## Zn2CaSi2 (I4/mmm, No. 139)
HSE results
calculated band-gap energy: 0.00 eV

## MoSbBi (I4/mmm, No. 139), P = 4 GPa
r2SCAN-L results
calculated band-gap energy: 0.00 eV

## Ca2PtBi3 (R32)
HSE results
calculated band-gap energy: 0.00 eV

## CuLaS2 (P3m1, No. 156), P = 1 GPa
r2SCAN+D3(BJ) results
calculated band-gap energy: 1.75 eV